Relaxed structures from a DFT study of OH adsorbed on Mo(321) precovered with 3.6 N(CH3)2 per nm²

They can include metastable forms and reference structures, such as a clean host or a free molecule. Learned potentials proposed many of the starting structures, and made any amorphous part.

A slab (C8H25Mo66N4O), relaxed in rev-vdW-DF2 with the first 30 atoms held:
104
Lattice="9.9571 0 0 -1.9914 11.1768 0 0 0 25" pbc="T T F"
Mo 0 0 6
Mo 7.966 1.863 6
Mo 5.974 3.726 6
Mo 3.983 5.588 6
Mo 1.991 7.451 6
Mo 0 9.314 6
Mo 2.987 0.532 6.841
Mo 0.996 2.395 6.841
Mo 8.961 4.258 6.841
Mo 6.97 6.121 6.841
Mo 4.978 7.983 6.841
Mo 2.987 9.846 6.841
Mo 5.974 1.065 7.683
Mo 3.983 2.927 7.683
Mo 1.991 4.79 7.683
Mo 0 6.653 7.683
Mo 7.966 8.516 7.683
Mo 5.974 10.379 7.683
Mo 8.961 1.597 8.525
Mo 6.97 3.46 8.525
Mo 4.978 5.322 8.525
Mo 2.987 7.185 8.525
Mo 0.996 9.048 8.525
Mo -0.996 10.911 8.525
Mo 3.983 0.266 9.366
Mo 1.991 2.129 9.366
Mo 0 3.992 9.366
Mo 7.966 5.854 9.366
Mo 5.974 7.717 9.366
Mo 3.983 9.58 9.366
Mo 6.99 0.82 10.218
Mo 4.995 2.669 10.229
Mo 3.007 4.529 10.217
Mo 1.005 6.399 10.222
Mo -0.981 8.262 10.222
Mo 6.994 10.128 10.207
Mo 0.042 1.316 11.069
Mo 8.006 3.178 11.067
Mo 6.01 5.034 11.072
Mo 4.014 6.887 11.058
Mo 2.017 8.76 11.06
Mo 0.043 10.623 11.071
Mo 4.975 9.324 11.797
Mo 4.992 0.012 11.9
Mo 2.993 1.883 11.886
Mo 0.993 3.754 11.859
Mo 8.945 5.627 11.882
Mo 6.96 7.485 11.87
Mo 7.966 0.48 12.753
Mo 5.964 2.361 12.798
Mo 3.957 4.191 12.806
Mo 1.962 6.076 12.755
Mo -0.046 7.927 12.814
Mo 7.959 9.803 12.766
Mo 8.986 3.011 13.448
Mo 4.982 6.711 13.449
Mo 2.982 8.546 13.434
Mo 1.036 1.128 13.453
Mo 6.974 4.871 13.452
Mo 0.996 10.441 13.469
Mo 5.959 9.033 14.285
Mo 4.009 10.807 14.257
Mo 2.06 3.434 14.37
Mo -0.022 5.292 14.382
Mo 4.03 1.522 14.467
Mo 7.939 7.199 14.467
H 6.848 2.128 15.943
O 1.357 4.729 15.871
H -1.489 10.005 15.913
N 5.364 0.611 16.014
H 1.992 5.465 15.979
N 7.008 8.469 16.038
N 3.082 2.583 16.071
N -0.969 6.206 16.07
H 4.633 4.018 16.233
H 7.633 4.585 16.309
H 0.348 7.847 16.33
H 1.6 1.1 16.417
C 7.726 9.617 16.627
H 1.906 10.367 16.603
C 6.44 1.394 16.652
H 5.68 6.941 16.676
C 3.878 3.527 16.866
C 8.336 5.184 16.908
C -0.135 7.059 16.927
H 7.026 10.439 16.877
H 7.265 0.728 16.973
C 2.119 1.907 16.957
C 2.765 10.908 17.026
C 6.171 7.841 17.073
H 1.367 2.629 17.327
H 3.232 4.301 17.321
H 9.097 4.505 17.34
H 0.647 6.455 17.425
H 5.385 8.537 17.427
H 3.499 10.16 17.387
H 6.072 1.919 17.552
H 8.238 9.324 17.561
H 4.382 3.002 17.696
H 7.782 5.649 17.742
H -0.741 7.525 17.722
H 2.632 1.47 17.834
H 4.42 0.314 17.903
H 6.782 7.562 17.952

A slab (C8H25Mo66N4O), relaxed in rev-vdW-DF2 with the first 30 atoms held:
104
Lattice="9.9571 0 0 -1.9914 11.1768 0 0 0 25" pbc="T T F"
Mo 0 0 6
Mo 7.966 1.863 6
Mo 5.974 3.726 6
Mo 3.983 5.588 6
Mo 1.991 7.451 6
Mo 0 9.314 6
Mo 2.987 0.532 6.841
Mo 0.996 2.395 6.841
Mo 8.961 4.258 6.841
Mo 6.97 6.121 6.841
Mo 4.978 7.983 6.841
Mo 2.987 9.846 6.841
Mo 5.974 1.065 7.683
Mo 3.983 2.927 7.683
Mo 1.991 4.79 7.683
Mo 0 6.653 7.683
Mo 7.966 8.516 7.683
Mo 5.974 10.379 7.683
Mo 8.961 1.597 8.525
Mo 6.97 3.46 8.525
Mo 4.978 5.322 8.525
Mo 2.987 7.185 8.525
Mo 0.996 9.048 8.525
Mo -0.996 10.911 8.525
Mo 3.983 0.266 9.366
Mo 1.991 2.129 9.366
Mo 0 3.992 9.366
Mo 7.966 5.854 9.366
Mo 5.974 7.717 9.366
Mo 3.983 9.58 9.366
Mo 6.979 0.81 10.222
Mo 4.993 2.674 10.222
Mo 3.011 4.54 10.207
Mo 1.016 6.409 10.218
Mo -0.979 8.257 10.229
Mo 6.99 10.118 10.217
Mo 0.031 1.298 11.058
Mo 7.991 3.172 11.06
Mo 6.018 5.035 11.071
Mo 4.024 6.904 11.069
Mo 2.032 8.766 11.067
Mo 0.036 10.623 11.072
Mo 0.992 3.736 11.797
Mo 4.963 0.039 11.882
Mo 2.977 1.897 11.87
Mo -0.982 5.601 11.9
Mo 6.976 7.472 11.885
Mo 4.976 9.342 11.859
Mo 7.936 0.488 12.755
Mo 5.929 2.339 12.814
Mo 3.976 4.215 12.767
Mo 1.991 6.068 12.753
Mo -0.009 7.95 12.797
Mo 7.94 9.779 12.807
Mo 0.999 1.123 13.448
Mo 8.956 2.958 13.434
Mo 3.012 8.6 13.449
Mo 6.971 4.853 13.469
Mo 5.018 6.716 13.452
Mo 1.001 10.461 13.453
Mo 1.976 3.444 14.284
Mo 0.027 5.22 14.257
Mo 6.043 9.021 14.37
Mo 3.963 10.882 14.382
Mo 3.955 1.61 14.468
Mo 8.011 7.109 14.466
H 4.469 4.413 15.932
H 0.877 7.733 15.926
O 5.341 10.316 15.871
N 3.014 2.871 16.04
N -0.601 6.211 16.012
H 5.979 11.052 15.978
N 5.017 0.629 16.07
N 7.054 8.159 16.072
H 6.33 2.276 16.311
H -1.352 9.592 16.252
H 1.672 10.187 16.331
H 5.565 6.679 16.4
C 3.722 4.021 16.638
H 7.899 4.786 16.614
C 0.475 7.001 16.641
H 1.695 1.329 16.664
C 5.855 1.489 16.916
H 3.018 4.838 16.885
C 6.085 7.479 16.949
C 7.846 9.098 16.877
C 2.383 10.787 16.919
C 8.755 5.336 17.032
H 1.303 6.34 16.962
C 2.174 2.234 17.067
H 5.333 8.201 17.322
H 7.197 9.869 17.334
H 3.148 10.109 17.344
H 6.643 0.891 17.411
H 1.378 2.921 17.414
H -0.464 4.597 17.4
H 0.109 7.53 17.54
H 4.228 3.726 17.576
H 5.254 1.957 17.714
H 8.345 8.566 17.706
H 3.83 0.079 17.759
H 6.592 7.034 17.824
H 8.414 5.926 17.904
H 2.78 1.959 17.951
